Computed values

r2SCAN+DMFT at 600 K with a fixed double counting, paramagnetic predicts that La3Ni2Cu3 in Cmcm has an Eg (DMFT, paramagnetic) of 0.0 eV, a DFT+DMFT mass enhancement factor of 1.05, a largest DMFT instantaneous on-site magnetic moment (z component) of 0.95 μB and a maximum single-axis long-lived local moment of the paramagnetic phase from DMFT of 0.02 μB.